| Compound | Symmetry | System | Method | Remark | Result |
|---|---|---|---|---|---|
| 6-cation-layer unsupported (001) slab of anatase TiO2 (space group I41/amd) | - | 2×2 cell, with 6 HF taken up on each face per 57 Å² cell | r2SCAN+rVV10 | not checked against measurements | (d_1,2 − d_bulk)/d_bulk for cation planes numbered from the surface (mean over both sides of the slab) 2.1 %; (d_2,3 − d_bulk)/d_bulk for cation planes numbered from the surface (mean over both sides of the slab) -0.5 %; (d_3,4 − d_bulk)/d_bulk for cation planes numbered from the surface (mean over both sides of the slab) 0.2 % |
| oxygen vacancy with 2 incorporated hydrogen atoms near the interface of amorphous HfO2 on amorphous SiO2 | - | 1.2 Å into the amorphous HfO2 from interface 1 | HISS | one site in one model; a nearby site is lower; a lower state of another sort isn't counted; a lower structure may be missing; not checked against measurements | −ΔE for the capture of 2 free H atoms, with q = +2 before and after capture 5.01 eV |
| beta-Ga2O3 | C2/m | Ca on Ga's site next to a vacancy of O, charge +2, spin 1/2, on the Ga site with 4 O at a mean 1.84 Å and the O site with 3 Ga at a mean 1.91 Å, about C1 symmetry, nucleus: Ca with 5 O at 2.10 to 2.71 Å, part of the defect, 2.34 Å from the atom with the most spin | DFT-HSE06 | the isotropic part lacks core polarization | ⁴³Ca principal hyperfine constant A_1 (smallest in magnitude) 2.76 MHz; intermediate-magnitude principal value of the ⁴³Ca hyperfine tensor 3.20 MHz; ⁴³Ca principal hyperfine constant A_3 (largest in magnitude) 3.26 MHz |
| amorphous indium-gallium oxide (2:1 In:Ga) | - | O atom (bonded to 1 In and 2 Ga; 2.96 Å from the defect) at an O vacancy holding one H (charge +1; as H on metal; the missing O was bonded to 1 In and 2 Ga; nearest metals Ga at 1.8 Å, Ga at 2.0 Å, In at 2.6 Å, In at 3.3 Å and In at 3.3 Å) | DFT-r2SCAN | not checked against measurements; a learned potential made the glass; without the cell's charged background, about 0.2 eV higher per unit of positive charge; with the core hole its sign may differ | initial-state O 1s core-level binding energy shift relative to the O average in the defect-free film -0.24 eV; O 1s binding energy shift without final-state effects, relative to the same atom in the absence of the defect 0.11 eV |
| CH3C(CH3)NCCH2 adsorbed on Al/Cu-terminated η2-CuAl(001) (axes b < c < a) | - | - | optB88-vdW//rev-vdW-DF2 | the same calculation in rev-vdW-DF2 missed its lab check | E_form (ref. CH4(g), NH3(g), H2(g)) 4.18 eV |
| pristine Mo(110) | - | one impact of a neutral 50 eV Ar atom, incident at 75° from the normal, on a line that passes 1.83 Å from Mo at the top and 1.43 Å from Mo at the top, slab at 0 K, depths below the host's highest atom, negative above it | r2SCAN molecular dynamics | one trajectory, not a mean | substrate kinetic energy E_k at 26 fs 0.00 eV; substrate kinetic energy E_k at 30.2 fs 0.00 eV; substrate kinetic energy E_k at 63.9 fs 0.09 eV; substrate kinetic energy E_k at 76.9 fs 0.48 eV; substrate kinetic energy E_k at 89.9 fs 0.84 eV; substrate kinetic energy E_k at 119.9 fs 0.45 eV |
| amorphous Hf0.5Zr0.5O2 film on amorphous SiO2 | - | Zr atom (bonded to 6 O at 2.03 to 2.63 Å; 4.4 Å from the defect's centre; 6.0 Å into the amorphous Hf0.5Zr0.5O2 from the interface) at interstitial H (charge +1; 4.6 Å into the amorphous Hf0.5Zr0.5O2 from the interface) in a stack | HSE06 ΔSCF | atoms' shifts narrowly missed their lab check; one small model of the interface | XPS binding-energy shift of Zr 3d from the same atom's defect-free value 0.21 eV |
| alpha-cristobalite SiO2 (101) surface carrying 4.9 × 10¹⁴ single silanols/cm² | - | band of the torsion of OH bonded to Si (one mode per cell) at the reacting site after the step O-H* + Hf(OiPr)4 → O-Hf(OiPr)3* + iPrOH, 1.6 nm² cell | r2SCAN+rVV10 | such values missed their lab check in r2SCAN+rVV10; the product may have lower forms | wave number (harmonic) 810 cm-1; harmonic wavenumber after deuteration (H → D) 590 cm-1 |
| beta-silicon carbide | - | vacancy-mediated germanium diffusion on the silicon sublattice, path: the lowest for long-range travel, charge -1 | DFT-HSE06 | a change of spin could lower the barrier; a rival form or path lies close; not checked against measurements | lowest principal component of the activation elastic dipole tensor, transition state minus the orientation average of the ground state (positive if the crystal expands) -9.6 eV; middle eigenvalue of ΔP = P_saddle − ⟨P_ground state⟩, with ⟨ ⟩ the average over orientations (positive for lattice expansion) 1.7 eV; ΔP_max, largest principal elastic dipole of the transition state after subtracting the orientation-averaged ground-state dipole (positive for dilatation of the crystal) 9.0 eV |
| H-covered Ge(110) with one adatom bound to each topmost Ge | - | etch step (*Ge)(*GeH)2Ge• + CCl4(g) → (*Ge)(*GeH)2GeCl + CCl3(g) (the dangling bond taking Cl from CCl4), 1.36 nm² cell | transition-state theory on r2SCAN+rVV10 | this method missed its lab check on barriers; semilocal DFT tends to lower or remove radicals' barriers | log10 of the elementary-step rate per free surface site in s⁻¹ from the gas at p = 1 Torr and T = 600 °C 3.8 |
| CH3 on Ru(10-15) with 2.2 TMM nm⁻² preadsorbed | - | 1.35 nm² cell, tmm: trimethylenemethane | optB88-vdW//rev-vdW-DF2 | the same calculation in rev-vdW-DF2 missed its lab check on clean surfaces; the layer rearranges into a lower form than its reference; the layer has a lower arrangement that the search missed; the search may have missed a lower arrangement of the layer | adsorption energy E_ads (negative = bound) -2.37 eV; change in adsorbate binding energy from the clean surface (positive = weakened, negative = strengthened) 0.18 eV |
| Al0.25Ga0.75N with SiO2 films on its polar faces | - | O atom (bonded to 1 Si at 1.60 Å and 1 Ga at 1.81 Å with an angle of 120°; 3.1 Å from the defect's centre; 0.9 Å into the amorphous SiO2 from the interface at the metal face (0001) of Al0.25Ga0.75N) at a Ga dangling bond (backed by three N) (charge 0; spin moment 1 μB; 0.5 Å into the Al0.25Ga0.75N from the interface at the metal face (0001) of Al0.25Ga0.75N) in a stack | HSE06 ΔSCF | atoms' shifts narrowly missed their lab check; one small model of the interface; the mean of any spin-split line | XPS binding-energy shift of O 1s from the same atom's defect-free value -0.01 eV |
| the reaction Si3H8* → SiH3SiHSiH3* + H* on Si-terminated C54-TiSi2(111) precovered with 5.9 I per nm² | - | 1.36 nm² cell | harmonic transition-state theory on r2SCAN+rVV10//rev-vdW-DF2 | the same calculation in rev-vdW-DF2 missed its lab check on clean surfaces' barriers; the layer has a lower arrangement that the search missed | decadic logarithm of the reactive sticking coefficient at 300 °C in the absence of blocking by the layer -12.2 |
| gas-phase dissociative electron attachment e⁻ + In(NH2)(NHtBu)2 → In(NH2)(NHtBu) + NHtBu⁻ | - | - | PBE0-D3(BJ)//ωB97X-D3(BJ) | not checked against measurements | thermochemical threshold at 0 K 2.03 eV |
| As2Se3 with an amorphous structure | - | reaction Se-Se + HF → Se-F + H-Se of one molecule with one Se-Se bond, at one 2.35 Å bond picked for a low transition state, for a low product and as typical, with the attacked Se bonded to 1 Se and 1 As, and the leaving Se to 1 Se and 1 As at an angle of 101° to the bond | r2SCAN+rVV10 | barely checked against measurements; a learned potential made the glass; other bonds change too; probably about 0.2 eV too low, to judge by coupled cluster on molecules; the highest of 2 saddles; the attacked bond doesn't fully break | reaction barrier measured from the free molecule and the empty glass 1.63 eV; activation barrier ΔE‡ referenced to the molecule's most stable precursor state at the bond 1.94 eV |
| gas-phase dissociative electron attachment e⁻ + WO2(OtBu)2 → WO(OtBu)2⁻ + O | - | - | r2SCAN-D4//ωB97X-D3(BJ) | not checked against measurements | thermochemical threshold at 0 K 6.88 eV |
| amorphous indium-gallium oxide (1:1 In:Ga) | - | O atom (bonded to 3 Ga at 1.83 to 2.00 Å), defect-free, quenched sample 5 | DFT-r2SCAN | such values missed their lab check; a learned potential made the glass | ¹⁷O quadrupole coupling constant (C_Q) 5.21 MHz; asymmetry η_Q of the quadrupole coupling tensor 0.54 |
| reaction Rh(EtCp)(chd)* → Rh(cyclo[C(CHCH3)CHCHCHCH])(chd)* + H* on Rh(211) precovered with 7.9 NH per nm² | - | 1.78 nm² cell, chd: 1,3-cyclohexadiene | rev-vdW-DF2 | this method missed its lab check on clean surfaces' barriers | reaction barrier measured from the adsorbed reactant 1.48 eV; apparent activation energy relative to the gas-phase reactant 0.44 eV |
| boron carbide (B4C) | Cm, monoclinic | bromine incorporated on the carbon sublattice, on the 2a site with 4 B neighbours at a mean 1.56 Å | DD-RSH-CAM | this charge state isn't settled | nearest-neighbour Br–B distance, charge state +3 1.93 Å; magnitude of the Br displacement from its lattice site for defect charge +3 0.43 Å; nearest-neighbour Br–B distance, charge state +2 1.93 Å; magnitude of the Br displacement from its lattice site for defect charge +2 0.44 Å; nearest-neighbour Br–B distance, charge state 0 1.93 Å; magnitude of the Br displacement from its lattice site for defect charge 0 0.41 Å |
| AlSb:Se (F-43m, [Se] = 1.1×10²¹ cm⁻³, 6.25% of the Sb sublattice) | - | periodic array of neutral dopants, at the undoped r2SCAN+rVV10 lattice, no spin-orbit coupling | DFT-r2SCAN | not checked against measurements; the sampled k-points may miss some valleys | E_F − E_CBM 0.239 eV |
| BN | F-43m | Sr on B's site | DFT-r2SCAN | this charge state isn't settled | Bader charge on Sr for defect charge state q = +2 1.42 e; Bader charge on Sr for defect charge state q = +1 1.39 e |
| clean TiN(100) surface | - | surface Ti atom (bonded to 5 N, and to C of the adsorbate; 0.1 Å below the adsorbate-free surface's top heavy atom) beside intact adsorbed CH2, coverage 0.86 per nm² | r2SCAN+rVV10 | - | minimum Ti–N bond length 2.04 Å; length of the longest titanium–nitrogen bond 2.21 Å; Ti(surface)-C(adsorbate) bond distance 2.16 Å |
| vapor-phase conversion of RhCl(PF3)2 and SiH(CH3)3 into RhH(PF3)2 and SiCl(CH3)3 by exchange of ligands | - | - | r2SCAN-D4 on a saddle from the learned potential OrbMol-v2 | not checked against measurements; DFT didn't confirm this saddle | transition-state energy without ZPE or thermal corrections vs. the free reactants (singlet route, step 1 of 2) -106.6 kJ/mol |
| gaseous SiHCl2OC(CF3)(CHC(CF3)(O)) | - | - | ωB97X-D3(BJ) | - | μ 0.62 D |